Simulation summary

| Compound | System | Theory | Remark | Result |
|---|---|---|---|---|
| Zr-site co-substituted BaZrO3 perovskite (1 Sc + 1 Ta, 8-f.u. cell) | stress-free P4/mmm cell, most stable atomic arrangement found | r²SCAN+rVV10 | not checked against measurements; its symmetry isn't settled | share of O in the valence band edge 0.99; share of Zr in the conduction band edge 0.53; share of Ta in the conduction band edge 0.37; share of O in the conduction band edge 0.06 |
| low quartz (silica) | P substituting for Si next to Zr substituting for Si (P_Si–Zr_Si), charge 0, spin 1/2, about C1 symmetry, nucleus: O with 1 P at 1.60 Å and 1 Si at 1.63 Å, 1.6 Å from the atom with the most spin | PBEsol on HSE06 geometries | this charge is never the stable one | isotropic ¹⁷O hyperfine coupling a -44.4 MHz; axial ¹⁷O hyperfine coupling b (A∥ = a + 2b) -5.55 MHz; quadrupole coupling eQVzz/h of ¹⁷O -6.91 MHz; net spin on the atom (in its Voronoi cell) 0.038 electrons |
| H-terminated 4H-SiC(000-1) (one H per top C) with 9.2 H per nm² replaced by I | reaction H(surface) + 1/2 I2(g) → I(surface) + 1/2 H2(g), 0.98 nm² surface cell | RPBE//r²SCAN+rVV10 | r2SCAN+rVV10 missed its lab check on metals; on the hexagonally stacked one of this polytype's two terraces; this coverage is unstable against its neighbours, or a lower structure was missed | mean reaction energy (from zero up to this coverage) 2.18 eV |
| adsorbate-free Co(0001) surface | ordered monolayer of the carboxylic acid C12H22O2 (R-COOH → RCOO* + ½ H2, R = undec-10-enyl), grafting density 5.44 molecules/nm², 2 per simulation cell | optB88-vdW on rev-vdW-DF2 geometries | not checked against measurements; uncertain by about 0.2 μB | change in the ferromagnetic slab's spin moment on coating -0.1 μB per molecule |
| reaction HI* → H* + I* on Mo(110) precovered with 2.3 acac per nm² | 1.75 nm² cell, acac: acetylacetonate | harmonic transition-state theory on r²SCAN+rVV10//rev-vdW-DF2 | the same calculation in rev-vdW-DF2 missed its lab check on clean surfaces' barriers; the layer rearranges into a higher form than its reference, and a lower one may exist; the layer has a lower arrangement that the search missed; the saddle is mainly another motion than the bond's breaking | log10 of the backward rate constant in s⁻¹ (300 °C, per site at unit coverages) -15.9 |
| amorphous mixed oxide of indium, gallium and zinc in the atomic proportions 2:3:1 | In atom (bonded to 5 O; to 6 O without the defect; 2.52 Å from the defect) at an O vacancy (charge +2; the missing O was bonded to 1 In and 2 Ga; nearest metals Ga at 1.9 Å, Ga at 2.3 Å, In at 2.5 Å, In at 3.0 Å and Ga at 3.2 Å) | r2SCAN meta-GGA | not checked against measurements; a learned potential made the glass; without the cell's charged background, about 0.2 eV higher per unit of positive charge; with the core hole its sign may differ | initial-state In 1s binding-energy shift (relative to its element's mean in the defect-free film) -0.09 eV; initial-state In 1s binding-energy shift (relative to the same atom without the defect) 0.43 eV |
| a-Ga-Zn-O (cation ratio Ga:Zn = 1:2) | metal with the most spin at an O vacancy holding one H (charge 0; with one electron trapped on metals) | HSE06 on r²SCAN geometries | not checked against measurements; a learned potential made the glass; this method's Ga and In couplings were 30 to 70% too small in two measured radicals; the isotropic part lacks core polarization; such forms are almost never the stable ones; most sites may ionize in a larger cell | isotropic ⁶⁹Ga hyperfine coupling (mean over 16 sites where that is Ga) 2318 MHz; isotropic ⁶⁹Ga hyperfine coupling (lowest of 16 sites where that is Ga) 1173 MHz; isotropic ⁶⁹Ga hyperfine coupling (highest of 16 sites where that is Ga) 3328 MHz; scatter (1σ) of the isotropic ⁶⁹Ga hyperfine coupling (over 16 sites where that is Ga) 664 MHz |
| Ti(NMe2)4 adsorbed on Ge(100)-(2×1), with one H on each dimer atom | adsorbed without dissociation, 0.78/nm² | r²SCAN+rVV10 | - | shortest nonbonded distance from adsorbate Ti to surface H 3.12 Å; largest change in Ti-N bond length on adsorption 0.014 Å |
| cubic gallium phosphide | N substituting for P next to Si substituting for Ga (N_P–Si_Ga), charge 0, spin 1/2, about Cs symmetry, nucleus: Ga with 4 P at 2.35 to 2.41 Å, 4.07 Å from the atom with the most spin, mean of 2 alike | PBEsol on HSE06 geometries | probably depends on the cell's size | net spin on the atom (in its Voronoi cell) 0.025 electrons |
| a 6-atom Ni cluster on β-Si3N4(10-10) with 4.5 NH2 and 4.5 NH per nm² | unreacted with the surface | HSE06+D3(BJ)//r²SCAN+rVV10 | the same calculation in r2SCAN+rVV10 missed its lab check; an atom lies within the surface; the program warned about an electronic state; the flat form isn't level | energy of the heaped or upright form less the flat-lying form -0.55 eV |
| aqueous-phase rupture of the Si–O linkage in Si(OH)F2-OSi(OH)3, a cluster mimicking SiO2, by OH⁻ in the presence of N(CH3)4⁺ | explicit solvation by 3 extra waters, 1 molar etchant in preassociated form, associative channel | LC-ωPBE-D3(BJ)/SMD//B3LYP-D4 | this method missed its lab check | Gibbs energy barrier at 25 °C (largest rise from the reactants or any minimum reached first) 75.8 kJ/mol; log10 of the Eyring rate per bond in s⁻¹ (25 °C, 1 mol/L of preassociated etchant) -0.5 |
| monoclinic gallium oxide | Li substituting for Ga next to an interstitial Li atom (Li_Ga–Li_i), charge 0, spin 1/2, on the Ga site with 4 O at a mean 1.84 Å, about C1 symmetry, nucleus: O with 2 Ga at 1.88 to 2.00 Å and 1 Li at 1.90 Å, with the most spin | DD-PBE0 on HSE06 geometries | a lower, rearranged state exists | isotropic ¹⁷O hyperfine coupling a -68.0 MHz; axial ¹⁷O hyperfine coupling b (A∥ = a + 2b) -125 MHz; quadrupole coupling eQVzz/h of ¹⁷O -12.8 MHz; net spin on the atom (in its Voronoi cell) 0.816 electrons |